First-principles data

PBEsol on r²SCAN+rVV10 geometries run on rutile TiO2 with 1 Sn for Ti in 8 formula units, (001) film at -2% biaxial strain, space group Immm, the ideal rutile cell's axes a ≤ b (remark: this method missed its lab check; functionals give different space groups) finished: ε_∞,aa = 7.05, b-axis optical permittivity = 7.05, optical permittivity ε_∞ along c = 8.05
DFT-LDA run on rock-salt MgO with 2 Be for Mg in 16 formula units, one quasi-random cell, (001) film clamped to the lattice of TiN, space group P1, pseudocubic axes a ≤ b (remark: the same calculation in PBEsol on the r2SCAN+rVV10 structure missed its lab check) finished: ε_∞,aa = 3.15, b-axis optical permittivity = 3.17, optical permittivity ε_∞ along c = 3.13